First-principles data

Q: What does ωB97X-D3(BJ) give for gaseous MoF4Cl2⁺ (doublet, cation of: dichlorotetrafluoromolybdenum)?
A: The net Hirshfeld charge on the Mo atom is 1.09 e, the Hirshfeld charge per F atom is -0.13 e, the lowest Cl Hirshfeld atomic charge is 0.16 e, the maximum Hirshfeld atomic charge q<sub>max</sub>(Cl) is 0.25 e, the Hirshfeld N<sub>α</sub> − N<sub>β</sub> for the Mo atom is 0.01 and the Hirshfeld ρ<sub>s</sub> per F atom is 0.01.

Task: estimate the ωB97X-D3(BJ) result for gaseous Mo(C2H4)⁻ (quartet, anion of: (ethylene)molybdenum) (remark: a ground state's spin is unsure).
Answer: net Hirshfeld charge on the Mo atom -0.42 e, net Hirshfeld charge on the ethylene ligand -0.57 e, Hirshfeld N<sub>α</sub> − N<sub>β</sub> for the Mo atom 2.97 and Hirshfeld spin population on the ethylene ligand 0.03

Q: What does ωB97X-D3(BJ) give for gaseous MoBr⁺ (quintet, cation of: molybdenum monobromide)?
A: The net Hirshfeld charge on the Mo atom is 1.04 e, the net Hirshfeld charge on the Br atom is -0.04 e, the Hirshfeld N<sub>α</sub> − N<sub>β</sub> for the Mo atom is 3.79 and the Hirshfeld N<sub>α</sub> − N<sub>β</sub> for the Br atom is 0.21.

Q: What does ωB97X-D3(BJ) give for gaseous MoO2I (name: iododioxomolybdenum)?
A: The net Hirshfeld charge on the Mo atom is 0.79 e, the Hirshfeld charge per O atom is -0.34 e, the net Hirshfeld charge on the I atom is -0.12 e, the Hirshfeld N<sub>α</sub> − N<sub>β</sub> for the Mo atom is 0.92, the Hirshfeld ρ<sub>s</sub> per O atom is 0.04 and the Hirshfeld N<sub>α</sub> − N<sub>β</sub> for the I atom is 0.01.

Q: What does ωB97X-D3(BJ) give for gaseous Mo(C2H4)(CO)5⁺ (doublet, cation of: pentacarbonyl(ethylene)molybdenum)?
A: The net Hirshfeld charge on the Mo atom is 0.35 e, the net Hirshfeld charge on the ethylene ligand is 0.15 e, the lowest carbonyl ligand Hirshfeld charge q(CO) is 0.05 e, the highest sum of the C and O Hirshfeld charges within one carbonyl ligand is 0.13 e, the Hirshfeld N<sub>α</sub> − N<sub>β</sub> for the Mo atom is 0.70 and the Hirshfeld spin population on the ethylene ligand is 0.03.

Task: estimate the ωB97X-D3(BJ) result for gaseous Mo(C4H6)(CO)2⁻ (doublet, anion of: (butadiene)dicarbonylmolybdenum).
Answer: net Hirshfeld charge on the Mo atom 0.28 e, Hirshfeld charge on the butadiene ligand -0.58 e, lowest carbonyl ligand Hirshfeld charge q(CO) -0.36 e, highest sum of the C and O Hirshfeld charges within one carbonyl ligand -0.35 e, Hirshfeld N<sub>α</sub> − N<sub>β</sub> for the Mo atom 0.50 and Hirshfeld spin population on the butadiene ligand 0.13

Q: What does ωB97X-D3(BJ) give for gaseous Mo(NtBu)2H2⁺ (doublet, cation of: bis(tert-butylimido)dihydridomolybdenum)?
A: The net Hirshfeld charge on the Mo atom is 0.80 e, the Hirshfeld charge on each tert-butylimido ligand is 0.20 e, the partial charge (Hirshfeld) per terminal H on the central Mo is -0.10 e, the Hirshfeld N<sub>α</sub> − N<sub>β</sub> for the Mo atom is -0.21, the Hirshfeld spin population on each tert-butylimido ligand is 0.61 and the Hirshfeld spin population on each terminal H atom bonded to the central Mo is 0.

Q: What does ωB97X-D3(BJ) give for gaseous MoF5 (name: molybdenum pentafluoride)?
A: The net Hirshfeld charge on the Mo atom is 1.08 e, the lowest F Hirshfeld atomic charge is -0.27 e, the maximum Hirshfeld atomic charge q<sub>max</sub>(F) is -0.17 e, the Hirshfeld N<sub>α</sub> − N<sub>β</sub> for the Mo atom is 0.78, the minimum stockholder (Hirshfeld) spin population at an individual F atom is -0.01 and the maximum Hirshfeld spin population ρ<sub>s</sub>(F) is 0.07.